* 4H-SiC, pair made of antisite carbon on the silicon sublattice and a titanium-for-silicon substitution (CSi–TiSi), 4H polytype, charge -1, spin 1/2, on the quasi-cubic site of Si and the quasi-cubic site of Si, about C1 symmetry, nucleus: Ti with 4 C at 2.05 to 2.10 Å, part of the defect and with the most spin: PBEsol on HSE06 geometries (remark: transition-metal guests' couplings missed their lab check; the orbital term is left out, and may be large) axial component of the ⁴⁷Ti hyperfine tensor, (A∥ − a_iso)/2 -7.33 MHz
* monoclinic ZrO2 (P2_1/c, no. 14), iridium-for-zirconium substitution (IrZr), charge 0, spin 1/2, about C1 symmetry, nucleus: Zr with 7 O at 2.06 to 2.32 Å, 3.36 Å from the atom with the most spin: HSE spin density integrated over the atom's Voronoi cell 0.001 electrons, s-orbital spin population in the atom's PAW sphere 0.001 electrons
* zinc-blende BN, pair made of an oxygen-for-nitrogen substitution and the boron vacancy (ON–VB), charge -1, spin 1/2, about Cs symmetry, nucleus: B with 4 N at 1.47 to 1.59 Å, 3.06 Å from the atom with the most spin, mean of 2 alike: HSE (remark: in a test radical the isotropic part was over 25% off the all-electron value) boron-11 hyperfine tensor eigenvalue closest to zero -2.12 MHz, boron-11 HFC principal value (second largest in magnitude) -3.99 MHz, largest-magnitude principal value of A(¹¹B) -4.67 MHz, core-polarization contribution to the ¹¹B isotropic hyperfine coupling constant 0.39 MHz
* amorphous HfO2 (6.7 OH per nm²) after substitution of Cl for OH at 6.7 per nm², recoil ejection of HfCl from the surface, kick along the outward normal to the group HfCl as a whole with ligands that it shared with its neighbours, which has 3 Hf-O, 3 Hf-Cl and 1 Cl-Hf bonds to the surface and whose Hf lies 3.66 Å below the highest atom, 1.19 nm² cell at 0 K, one trajectory after a recoil of 15.38 eV, the departing fragment being the kicked atoms with any ligands that hung on them, less any that have broken away: r2SCAN molecular dynamics (remark: may be off, as the trajectory didn't conserve energy well; a learned potential made the glass) inward force on the departing fragment at 179.74 fs 0.94 eV/Å, inward force on the departing fragment at 227.74 fs 2.72 eV/Å, inward force on the departing fragment at 296.69 fs -1.37 eV/Å, inward force on the departing fragment at 376.18 fs -1.66 eV/Å, inward force on the departing fragment at 436.18 fs 1.64 eV/Å, inward force on the departing fragment at 505.14 fs -0.59 eV/Å